formula & case & functional & remark & result \\
\hline
OH* on Mo(321) with C5H5 preadsorbed at 2.4 nm⁻² & 1.67 nm² cell & RPBE//rev-vdW-DF2 & the same calculation in rev-vdW-DF2 missed its lab check on clean surfaces; the layer rearranges into a lower form than its reference & formation energy (against H2O(g) and H2(g)) -1.17 eV \\
atomic N adsorbed on Al/Cu-terminated θ-CuAl2(101) & - & r2SCAN+rVV10//rev-vdW-DF2 & the same calculation in rev-vdW-DF2 missed its lab check; the surface itself rearranges & formation energy (against NH3(g) and H2(g)) -0.30 eV \\